## hydrogen-passivated Si0.5Ge0.5(100)-2×1 surface (one H on each dimer atom), Hf atom (in Cl3Hf; bonded to 3 Cl, and to Si of the surface) of the adsorbed product of the step Si-H* + HfCl4 → Si-HfCl3* + HCl, at a coverage of 0.82/nm²
r2SCAN ΔSCF on r2SCAN+rVV10 geometries results
remark: not checked against measurements; one random arrangement of the alloy; the product may have lower forms; less sure, as electrons probably drifted into a level that the hole pulls down; less sure for a transition metal in a compound
Hf 4f7/2 XPS peak shift in binding energy, referenced to Hf with 4 bonded Cl neighbours in HfCl4 vapour: -2.79 eV
core-hole screening part of the Hf 4f7/2 CLS relative to Hf coordinated to 4 Cl in an isolated HfCl4 molecule: -2.28 eV

## amorphous HfO2 with 6.7 OH per nm², surface Hf atom (bonded to 6 O, and to O of the adsorbate; 3.2 Å below the adsorbate-free surface's top heavy atom; one of 3 alike) beside intact adsorbed Hf(OMe)4, coverage 0.84 per nm²
r2SCAN ΔSCF on r2SCAN+rVV10 geometries results
remark: its lab check passed, but had no case like this; one small patch, and a learned potential made the glass; less sure for a transition metal in a compound
Hf 4f7/2 relative binding energy (substrate line set to zero): 0.22 eV
initial-state Hf 4f7/2 chemical shift referenced to the substrate signal: 0.17 eV
final-state relaxation term in BE(Hf 4f7/2) − BE(substrate Hf 4f7/2): 0.05 eV

## amorphous Al2O3 surface at a coverage of 7.2 F atoms per nm², Hf atom (bonded to 4 Cl, and to F and O of the surface) of intact adsorbed HfCl4, at a coverage of 0.90/nm²
r2SCAN ΔSCF on r2SCAN+rVV10 geometries results
remark: not checked against measurements; one small patch, and a learned potential made the glass; the surface is metastable, as it has a lower form; at best metastable, as a reacted form is lower; less sure for a transition metal in a compound
Hf 4f7/2 XPS peak shift in binding energy, referenced to Hf with 4 bonded Cl neighbours in HfCl4 vapour: -0.95 eV
Hf 4f7/2 binding-energy shift excluding final-state relaxation, relative to Hf coordinated to 4 Cl in gaseous HfCl4: -0.06 eV
core-hole screening part of the Hf 4f7/2 CLS relative to Hf coordinated to 4 Cl in an isolated HfCl4 molecule: -0.89 eV

## β-Si3N4(0001) with 6.0 NH2 and 6.0 NH per nm², Hf atom (in ClH7HfN3Si; bonded to 3 N, and to 4 N of the surface) of the adsorbed product of the step Hf-N-H* + SiH2Cl2 → Hf-N-SiH2Cl* + HCl (earlier: HfCl4 binds at N-H and loses Cl as HCl, then NH3 replaces the grafted group's Cl with NH2, releasing HCl (three times)), coverage 0.67 per nm²
PBEsol ΔSCF on r2SCAN+rVV10 geometries results
remark: not checked against measurements; the product may have lower forms; less sure for a transition metal in a compound
Hf 4f7/2 XPS peak shift in binding energy, referenced to Hf with 4 bonded Cl neighbours in HfCl4 vapour: -4.89 eV

## gaseous hafnium tetrabromide (HfBr4), Hf atom (bonded to 4 Br), one molecule in free space
HSE06 ΔSCF on r2SCAN+rVV10 geometries results
remark: its lab check passed, but lacked some of these elements; less sure for a transition metal in a compound
Hf 4f7/2 XPS peak shift in binding energy, referenced to Hf with 4 bonded Cl neighbours in HfCl4 vapour: -0.39 eV

## fluorinated wurtzite ZnO(10-10), with 11.9 F per nm², Hf atom (in Cl3Hf; bonded to 3 Cl, and to 2 F and O of the surface) of reacted HfCl4 (split into Cl3Hf (on F, O and Zn) and Cl (on Zn)), at a coverage of 0.75/nm²
HSE06 ΔSCF on r2SCAN+rVV10 geometries results
remark: not checked against measurements; the surface is metastable, as it has a lower form; other products may be lower; less sure, as electrons probably drifted into a level that the hole pulls down; less sure for a transition metal in a compound
Hf 4f7/2 XPS peak shift in binding energy, referenced to Hf with 4 bonded Cl neighbours in HfCl4 vapour: 0.05 eV

## α-cristobalite SiO2(101) with 4.9 single silanols per nm², Hf atom (in C6H17HfN2Se; bonded to 2 N and Se, and to 2 O of the surface) of the adsorbed product of the step O-Hf(NEtMe)3* + H2Se → O-Hf(NEtMe)2(SeH)* + HNEtMe (earlier: Hf(NEtMe)4 binds at O-H and loses NEtMe as HNEtMe), coverage 0.61 per nm²
PBEsol ΔSCF on r2SCAN+rVV10 geometries results
remark: not checked against measurements; the product may have lower forms; less sure for a transition metal in a compound
Hf 4f7/2 core-level shift (CLS) referenced to Hf coordinated by 4 N in the free Hf(NEtMe)4 molecule: 0.85 eV